First-principles data

CaYAg2Ge2 (P-3m1) | LDA | electronic density of states near the Fermi level (within about 0.2 eV): 0.435 states/eV per atom
MgHg3S2Se2 (R-3m), on the lattice of MgPb3S2Se2 | PBEsol | electronic density of states near the Fermi level (within about 0.2 eV): 0.492 states/eV per atom